DFT results

r²SCAN gives triclinic intermetallic Ca<sub>2</sub>In<sub>5</sub>Sn<sub>5</sub> [P-1] a colour CIELAB (L*) of 90, a colour CIELAB (a*) of -1, a colour CIELAB (b*) of 1 and a colour CIELAB (C*) of 1.
r²SCAN+rVV10 gives rhombohedral As<sub>3</sub>Se<sub>2</sub> [R-3m] a colour CIELAB (L*) of 74, a colour CIELAB (a*) of -3, a colour CIELAB (b*) of -6 and a colour CIELAB (C*) of 7.
r²SCAN predicts that trigonal intermetallic Hf<sub>2</sub>Ni<sub>3</sub>AuAl<sub>2</sub> [P3m1] has a colour CIELAB (L*) of 71, a colour CIELAB (a*) of -4, a colour CIELAB (b*) of -4 and a colour CIELAB (C*) of 5.
r²SCAN gives Ti8CN4 [P-4m2] a colour CIELAB (L*) of 77, a colour CIELAB (a*) of 2, a colour CIELAB (b*) of 1 and a colour CIELAB (C*) of 2.